Simulation summary

Q: What does GGA-PBEsol give for NaLa₂FeO₆ [R3̄, rhombohedral]?
A: The bulk modulus is 112 GPa.

Task: estimate the PET-OMAD-S (machine-learned potential) result for Sc2CuGa [P4/mmm].
Answer: bulk modulus 85 GPa

Q: What does PET-OMAD-S (machine-learned potential) give for stannite Cu₂CdGeTe₄?
A: The bulk modulus is 51 GPa.

Q: What does GGA-PBEsol give for Au₃Ag₃Sn₂ [P6̄m2, hexagonal]?
A: The bulk modulus is 112 GPa.

Task: estimate the GGA-PBEsol result for Rb₂KIrO₆ [Fm3̄m, cubic].
Answer: bulk modulus 41 GPa

Task: estimate the PET-MAD-S 1.6 (machine-learned potential) result for Mg₂PtCu [P4/mmm, tetragonal] (remark: doubtful: it relaxed to a cell whose proportions differ from the given one's by over 8%).
Answer: bulk modulus 97 GPa

Q: What does Stillinger-Weber (force field) give for Cd6SeTe5 [P-4m2]?
A: The bulk modulus is 44 GPa.

Q: What does DFT-LDA give for Ca₄As₂BrI [R3̄m, rhombohedral]?
A: The bulk modulus is 39 GPa.

Task: estimate the PET-OMAD-S (machine-learned potential) result for SrCaNI [P6₃mc, hexagonal].
Answer: bulk modulus 49 GPa

Task: estimate the GGA-PBEsol result for Cs₂KInCl₄ [P2/m, monoclinic].
Answer: bulk modulus 18 GPa

Task: estimate the N12 result for Li2BaSrAs2 [P-3m1].
Answer: bulk modulus 38 GPa

Q: What does PET-OMAD-S (machine-learned potential) give for HfTaAg [P4/nmm, tetragonal]?
A: The bulk modulus is 134 GPa.

Q: What does vdW-DF give for Mg₂AsH [R3̄m, rhombohedral]?
A: The bulk modulus is 41 GPa.

Q: What does SG4 give for BaBi [P-6m2]?
A: The bulk modulus is 28 GPa.

Q: What does GGA-PBEsol give for RbLiZnF₆ [P312, trigonal]?
A: The bulk modulus is 27 GPa.

Q: What does PET-MAD-S 1.6 (machine-learned potential) give for InGa₃As₃Sb [P3m1, trigonal]?
A: The bulk modulus is 57 GPa.